GeSiO$_{4}$ (C222$_{1}$, No. 20), neutral F at an interstitial site ($\mathrm{F_{i}}$), 24-atom cell / PBE+D3(BJ) / cell spin magnetic moment: 1 Bohr magnetons / largest atomic spin magnetic moment: 0.592 Bohr magnetons
2H-copper(I) aluminate, neutral Cu vacancy (VCu), 32-atom cell / DFT (PBE) (remark: doubtful) / cell spin magnetic moment: 0.000 Bohr magnetons / largest atomic spin magnetic moment: 0.000 Bohr magnetons
Y$_{2}$ScAlO$_{6}$ (P-6m2, No. 187), neutral Li at an interstitial site ($\mathrm{Li_{i}}$), 30-atom cell / DFT-LDA (remark: doubtful) / cell spin magnetic moment: 0.000 Bohr magnetons / largest atomic spin magnetic moment: 0.000 Bohr magnetons
wurtzite indium(III) phosphide, In-site Pb (PbIn), 1 in 18 / DFT (r2SCAN) (remark: doubtful) / cell spin magnetic moment: 0.500 Bohr magnetons / largest atomic spin magnetic moment: 0.058 Bohr magnetons